HSE06 on r2SCAN geometries run on amorphous InGaZnO₄ with a low mass density of 4.75 g cm⁻³, Ga atom (bonded to 4 O; 3.87 Å from the defect) at interstitial H (charge -1; as H on metal; nearest metals Ga at 1.6 Å, Zn at 2.4 Å, Ga at 3.3 Å, Zn at 3.4 Å and Zn at 3.5 Å) (remark: such values missed their lab check; a learned potential made the glass; usually not the lowest form at this charge) finished: quadrupole coupling C_Q of ⁷¹Ga = 17.4 MHz